Crystal  System  Functional  Remark  Energy relative to its polar form at 2 V/nm [meV per 10-atom cell]
CuInP2S6-type monolayer of AgBiP2Se6 at the transition state of uniform reversal with its dipole opposite to the polar form's  dipole pointing up, out-of-plane field D/ε0, positive pointing up, clamped ions  DFT-PBEsol  not checked against measurements  50.05
a CuInP2S6-type monolayer of CuBiP2Se6 at the transition state of uniform reversal with its dipole opposite to the polar form's  the polar form is taken with its dipole pointing up, in an applied vertical field D/ε0, positive upward, atoms held fixed  DFT-PBEsol  not checked against measurements  56.65